Calculated properties

[MoO(OH)(H<sub>2</sub>O)<sub>4</sub>]²⁺(aq) ⇌ [MoO(OH)<sub>2</sub>(H<sub>2</sub>O)<sub>3</sub>]⁺(aq) + H⁺(aq); LC-ωPBE-D3(BJ)/SMD//B3LYP-D4 with no outer waters and a literature proton hydration energy (remark: the same calculation in ωB97M-V/SMD missed its lab check; the method's mean absolute error on like measurements is 4.1 log units); ionisation constant pKa at 25 °C -5.6
dissociation NH<sub>2</sub>OH ⇌ NH<sub>2</sub>O⁻ + H⁺ in water, ligand, in any protonation state: hydroxylamine; ωB97M-V/SMD//B3LYP-D4 with 12 explicit outer waters plus a DLPNO-CCSD(T) correction found without them (remark: the method's mean absolute error on like measurements is 1.0 log units); ionisation constant pKa at 25 °C 12.3
acid ionization of [In(C<sub>2</sub>H<sub>8</sub>N<sub>2</sub>)(H<sub>2</sub>O)<sub>4</sub>]³⁺ in water to H⁺ and the conjugate base [In(C<sub>2</sub>H<sub>8</sub>N<sub>2</sub>)(OH)(H<sub>2</sub>O)<sub>3</sub>]²⁺, ligand, in any protonation state: ethylenediamine; LC-ωPBE-D3(BJ)/SMD//B3LYP-D4 with no outer waters and a literature proton hydration energy (remark: the same calculation in ωB97M-V/SMD missed its lab check; the method's mean absolute error on like measurements is 4.1 log units); ionisation constant pKa at 25 °C 1.9
dissociation C<sub>8</sub>H<sub>6</sub>O<sub>4</sub> ⇌ C<sub>8</sub>H<sub>5</sub>O<sub>4</sub>⁻ + H⁺ in water, ligand, in any protonation state: phthalate; ωB97M-V/SMD//B3LYP-D4 with 12 explicit outer waters (remark: the method's mean absolute error on like measurements is 1.1 log units); ionisation constant pKa at 25 °C 2.5; standard Gibbs energy of reaction (Δ<sub>r</sub>G°) at 25 °C 14.3 kJ/mol
acid ionization of [Ru(NH<sub>2</sub>OH)(H<sub>2</sub>O)<sub>5</sub>]³⁺ in water to H⁺ and the conjugate base [Ru(NH<sub>2</sub>OH)(OH)(H<sub>2</sub>O)<sub>4</sub>]²⁺, ligand, in any protonation state: hydroxylamine; PBE0-D3(BJ)/SMD//B3LYP-D4 with no outer waters and a literature proton hydration energy (remark: the same calculation in ωB97M-V/SMD missed its lab check; the method's mean absolute error on like measurements is 4.1 log units); ionisation constant pKa at 25 °C -4.4
[Ni(OH)(H<sub>2</sub>O)<sub>5</sub>]²⁺(aq) ⇌ [Ni(OH)<sub>2</sub>(H<sub>2</sub>O)<sub>4</sub>]⁺(aq) + H⁺(aq); ωB97M-V/C-PCM//B3LYP-D4 with no outer waters and a literature proton hydration energy (remark: the same calculation in ωB97M-V/SMD missed its lab check; a ligand is largely a radical, so the oxidation state is only formal); ionisation constant pKa at 25 °C -1.5
acid dissociation [AlF<sub>2</sub>(H<sub>2</sub>O)<sub>4</sub>]⁺ ⇌ [AlF<sub>2</sub>(OH)(H<sub>2</sub>O)<sub>3</sub>] + H⁺ in water; LC-ωPBE-D3(BJ)/SMD//B3LYP-D4 with no outer waters and a literature proton hydration energy (remark: the same calculation in ωB97M-V/SMD missed its lab check; the method's mean absolute error on like measurements is 4.1 log units); ionisation constant pKa at 25 °C 6.6
acid ionization of [Cr(C<sub>2</sub>H<sub>3</sub>N<sub>3</sub>)(H<sub>2</sub>O)<sub>5</sub>]³⁺ in water to H⁺ and the conjugate base [Cr(C<sub>2</sub>H<sub>3</sub>N<sub>3</sub>)(OH)(H<sub>2</sub>O)<sub>4</sub>]²⁺, ligand, in any protonation state: 1,2,4-triazole; ωB97M-V/C-PCM//B3LYP-D4 with no outer waters and a literature proton hydration energy (remark: the same calculation in ωB97M-V/SMD missed its lab check); ionisation constant pKa at 25 °C -11.3
the aqueous equilibrium [SnCl2(H2O)2] ⇌ [SnCl2(OH)]⁻ + H2O + H⁺; ωB97M-V/SMD//B3LYP-D4 with no outer waters and a literature proton hydration energy (remark: this method missed its lab check; the method's mean absolute error on like measurements is 4.1 log units); ionisation constant pKa at 25 °C 2.0; standard Gibbs energy of reaction (Δ<sub>r</sub>G°) at 25 °C 11.3 kJ/mol
the aqueous equilibrium [MnF(H2O)5]⁺ ⇌ [MnF(OH)(H2O)4] + H⁺; r²SCAN-D4/SMD//B3LYP-D4 with no outer waters and a literature proton hydration energy (remark: the same calculation in ωB97M-V/SMD missed its lab check; the method's mean absolute error on like measurements is 4.0 log units); ionisation constant pKa at 25 °C 13.0
the aqueous equilibrium C7H6NO4⁺ ⇌ C7H5NO4 + H⁺, ligand, in any protonation state: dipicolinate; r²SCAN-D4/SMD//B3LYP-D4 with 12 explicit outer waters (remark: the method's mean absolute error on like measurements is 2.0 log units); ionisation constant pKa at 25 °C 0.2
loss of H⁺ from [MnF<sub>3</sub>(H<sub>2</sub>O)<sub>3</sub>]⁻ to give [MnF<sub>3</sub>(OH)(H<sub>2</sub>O)<sub>2</sub>]²⁻ in aqueous solution; ωB97M-V/SMD//B3LYP-D4 with 12 explicit outer waters (remark: this method missed its lab check; the method's mean absolute error on like measurements is 1.6 log units); ionisation constant pKa at 25 °C 11.4; standard Gibbs energy of reaction (Δ<sub>r</sub>G°) at 25 °C 64.9 kJ/mol
the aqueous equilibrium [PbCl(H2O)3]⁺ ⇌ [PbCl(OH)(H2O)2] + H⁺; PBE0-D3(BJ)/SMD//B3LYP-D4 with no outer waters and a literature proton hydration energy (remark: the same calculation in ωB97M-V/SMD missed its lab check; the method's mean absolute error on like measurements is 4.1 log units); ionisation constant pKa at 25 °C 9.4
the aqueous equilibrium [Au(H2O)4]³⁺ ⇌ [Au(OH)(H2O)3]²⁺ + H⁺; r²SCAN-D4/SMD//B3LYP-D4 with 12 explicit outer waters (remark: the same calculation in ωB97M-V/SMD missed its lab check; the method's mean absolute error on like measurements is 2.6 log units); ionisation constant pKa at 25 °C -3.2
acid dissociation [RuO<sub>2</sub>(OH)(H<sub>2</sub>O)<sub>2</sub>]⁺ ⇌ [RuO(OH)<sub>4</sub>] + H⁺ in water; DLPNO-CCSD(T)/CBS//B3LYP-D4 plus ωB97M-V/SMD solvation with no outer waters and a literature proton hydration energy (remark: the same calculation in ωB97M-V/SMD missed its lab check; the method's mean absolute error on like measurements is 4.4 log units; a closed shell was kept, though an open one is lower); ionisation constant pKa at 25 °C -2.6
dissociation C<sub>3</sub>H<sub>7</sub>NO<sub>2</sub> ⇌ C<sub>3</sub>H<sub>6</sub>NO<sub>2</sub>⁻ + H⁺ in water, ligand, in any protonation state: β-alaninate; r²SCAN-D4/SMD//B3LYP-D4 with 12 explicit outer waters (remark: the method's mean absolute error on like measurements is 2.0 log units); ionisation constant pKa at 25 °C 8.3
acid dissociation [NbOF<sub>3</sub>(H<sub>2</sub>O)<sub>2</sub>] ⇌ [NbOF<sub>3</sub>(OH)(H<sub>2</sub>O)]⁻ + H⁺ in water; PBE0-D3(BJ)/SMD//B3LYP-D4 with 12 explicit outer waters (remark: the same calculation in ωB97M-V/SMD missed its lab check; the method's mean absolute error on like measurements is 2.2 log units); ionisation constant pKa at 25 °C 1.8
dissociation C<sub>3</sub>H<sub>7</sub>NO<sub>3</sub> ⇌ C<sub>3</sub>H<sub>6</sub>NO<sub>3</sub>⁻ + H⁺ in water, ligand, in any protonation state: L-serinate; ωB97M-V/SMD//B3LYP-D4 with 12 explicit outer waters (remark: the method's mean absolute error on like measurements is 1.1 log units); ionisation constant pKa at 25 °C 8.9; standard Gibbs energy of reaction (Δ<sub>r</sub>G°) at 25 °C 50.9 kJ/mol
loss of H⁺ from [TeO(OH)<sub>5</sub>]⁻ to give [TeO<sub>2</sub>(OH)<sub>4</sub>]²⁻ in aqueous solution; PBE0-D3(BJ)/SMD//B3LYP-D4 with no outer waters and a literature proton hydration energy (remark: the same calculation in ωB97M-V/SMD missed its lab check; the method's mean absolute error on like measurements is 4.1 log units); ionisation constant pKa at 25 °C 17.0
acid dissociation [Cu(HSO<sub>4</sub>)(H<sub>2</sub>O)<sub>5</sub>]⁺ ⇌ [Cu(SO<sub>4</sub>)(H<sub>2</sub>O)<sub>5</sub>] + H⁺ in water, ligand, in any protonation state: sulfate; r²SCAN-D4/SMD//B3LYP-D4 with no outer waters and a literature proton hydration energy (remark: the same calculation in ωB97M-V/SMD missed its lab check; the method's mean absolute error on like measurements is 4.0 log units); ionisation constant pKa at 25 °C -2.5
deprotonation of aqueous [WO(O<sub>2</sub>)(OH)<sub>2</sub>(H<sub>2</sub>O)<sub>2</sub>] to give [WO<sub>2</sub>(O<sub>2</sub>)(OH)]⁻, 2 H<sub>2</sub>O and H⁺, ligand, in any protonation state: peroxide; ωB97M-V/SMD//B3LYP-D4 with 12 explicit outer waters (remark: this method missed its lab check; the method's mean absolute error on like measurements is 1.6 log units); ionisation constant pKa at 25 °C 5.3; standard Gibbs energy of reaction (Δ<sub>r</sub>G°) at 25 °C 30.5 kJ/mol
the aqueous equilibrium [Pd(NH3)3(H2O)]²⁺ ⇌ [Pd(NH3)3(OH)]⁺ + H⁺; ωB97M-V/C-PCM//B3LYP-D4 with no outer waters and a literature proton hydration energy (remark: the same calculation in ωB97M-V/SMD missed its lab check); ionisation constant pKa at 25 °C 3.4
the aqueous equilibrium C5H11NO2S ⇌ C5H10NO2S⁻ + H⁺, ligand, in any protonation state: L-methioninate; ωB97M-V/C-PCM//B3LYP-D4 with no outer waters and a literature proton hydration energy (remark: the same calculation in ωB97M-V/SMD missed its lab check); ionisation constant pKa at 25 °C 9.5
acid dissociation [SnCl(H<sub>2</sub>O)<sub>3</sub>]⁺ ⇌ [SnCl(OH)(H<sub>2</sub>O)<sub>2</sub>] + H⁺ in water; r²SCAN-D4/SMD//B3LYP-D4 with no outer waters and a literature proton hydration energy (remark: the same calculation in ωB97M-V/SMD missed its lab check; the method's mean absolute error on like measurements is 4.0 log units); ionisation constant pKa at 25 °C 2.5
the aqueous equilibrium [Fe(C2H3O2)(H2O)5]²⁺ ⇌ [Fe(C2H3O2)(OH)(H2O)4]⁺ + H⁺, ligand, in any protonation state: acetate; LC-ωPBE-D3(BJ)/SMD//B3LYP-D4 with no outer waters and a literature proton hydration energy (remark: the same calculation in ωB97M-V/SMD missed its lab check; the method's mean absolute error on like measurements is 4.1 log units); ionisation constant pKa at 25 °C -0.7
aqueous equilibrium [Co(OH)3(H2O)2]⁻ ⇌ [Co(OH)4]²⁻ + H2O + H⁺; PBE0-D3(BJ)/SMD//B3LYP-D4 with 12 explicit outer waters (remark: the same calculation in ωB97M-V/SMD missed its lab check; the method's mean absolute error on like measurements is 2.2 log units); ionisation constant pKa at 25 °C 9.6
acid ionization of [Co(C<sub>3</sub>H<sub>4</sub>N<sub>2</sub>)(H<sub>2</sub>O)<sub>5</sub>]³⁺ in water to H⁺ and the conjugate base [Co(C<sub>3</sub>H<sub>4</sub>N<sub>2</sub>)(OH)(H<sub>2</sub>O)<sub>4</sub>]²⁺, ligand, in any protonation state: pyrazole; ωB97M-V/SMD//B3LYP-D4 with 12 explicit outer waters plus a DLPNO-CCSD(T) correction found without them (remark: the same calculation in ωB97M-V/SMD missed its lab check; the method's mean absolute error on like measurements is 1.9 log units); ionisation constant pKa at 25 °C -1.3
acid ionization of [Ir(H<sub>2</sub>O)<sub>6</sub>]³⁺ in water to H⁺ and the conjugate base [Ir(OH)(H<sub>2</sub>O)<sub>5</sub>]²⁺; ωB97M-V/C-PCM//B3LYP-D4 with no outer waters and a literature proton hydration energy (remark: the same calculation in ωB97M-V/SMD missed its lab check); ionisation constant pKa at 25 °C -10.8
acid dissociation [Pt(OH)<sub>3</sub>(H<sub>2</sub>O)<sub>3</sub>]⁺ ⇌ [Pt(OH)<sub>4</sub>(H<sub>2</sub>O)<sub>2</sub>] + H⁺ in water; r²SCAN-D4/SMD//B3LYP-D4 with 12 explicit outer waters (remark: the same calculation in ωB97M-V/SMD missed its lab check; the method's mean absolute error on like measurements is 2.6 log units); ionisation constant pKa at 25 °C 2.8
aqueous equilibrium C10H13N2O8³⁻ ⇌ C10H12N2O8⁴⁻ + H⁺, ligand, in any protonation state: ethylenediaminetetraacetate; LC-ωPBE-D3(BJ)/SMD//B3LYP-D4 with no outer waters and a literature proton hydration energy (remark: the same calculation in ωB97M-V/SMD missed its lab check; the method's mean absolute error on like measurements is 3.8 log units); ionisation constant pKa at 25 °C 18.1
dissociation C<sub>6</sub>H<sub>5</sub>NO<sub>2</sub> ⇌ C<sub>6</sub>H<sub>4</sub>NO<sub>2</sub>⁻ + H⁺ in water, ligand, in any protonation state: picolinate; PBE0-D3(BJ)/SMD//B3LYP-D4 with no outer waters and a literature proton hydration energy (remark: the same calculation in ωB97M-V/SMD missed its lab check; the method's mean absolute error on like measurements is 3.8 log units); ionisation constant pKa at 25 °C 9.0
the aqueous equilibrium [Ni(C2H7NO)(H2O)4]²⁺ ⇌ [Ni(C2H6NO)(H2O)4]⁺ + H⁺, ligand, in any protonation state: ethanolamine; ωB97M-V/SMD//B3LYP-D4 with 12 explicit outer waters (remark: this method missed its lab check; the method's mean absolute error on like measurements is 1.6 log units; a structure keeps a stray imaginary mode); ionisation constant pKa at 25 °C 8.0; standard Gibbs energy of reaction (Δ<sub>r</sub>G°) at 25 °C 45.5 kJ/mol